| Compound | Theory | Remark | Result |
|---|---|---|---|
| one K atom on suspended single-layer 1H-MoSe₂ with two adjacent Se2 double vacancies, each an empty column | rev-vdW-DF2 on r²SCAN+rVV10 geometries | not checked against measurements | barrier to pass through the sheet from where it lands 1.71 eV |
| the reaction (CH3)2NNH2* → N(CH3)2* + NH2* on Ru(0001) | r²SCAN+rVV10//rev-vdW-DF2 | the same calculation in rev-vdW-DF2 missed its lab check | activation barrier from the adsorbed reactant 0.44 eV; energy of the transition state relative to the gas-phase reactant -1.63 eV |